Simulation summary

adsorption structure of NF3 on bare, non-hydroxylated β-Ga2O3(010) (undissociated, 0.73 molecules/nm²) was studied in r²SCAN+rVV10 (remark: the surface is metastable, as it has a lower form; at best metastable, as a reacted form is lower in r2SCAN+rVV10), where its closest bonding distance of adsorbate N to surface Ga equals 2.44 angstrom and its largest adsorption-induced change in F-N bond length equals -0.038 angstrom. N2 adsorbed on bare GaN(10-10) (coverage 1.01 per nm², intact) was studied in r²SCAN+rVV10, where its closest bonding distance of adsorbate N to surface Ga equals 2.44 angstrom and its largest Δr(N–N) upon adsorption equals 0.000 angstrom. Within r²SCAN+rVV10, N2H4/a-InGaZnO4 with 6.9 surface OH groups per nm² (undissociated, 0.86 molecules/nm²) (remark: one small patch, and a learned potential made the glass; the surface is metastable, as it has a lower form) is found to have a closest bonding distance of adsorbate N to surface Ga of 2.12 angstrom, a closest H···O hydrogen-bonding contact, adsorbate N-H as donor of 2.06 angstrom, a largest adsorption-induced change in N-H bond length of 0.011 angstrom and a largest Δr(N–N) upon adsorption of 0.009 angstrom.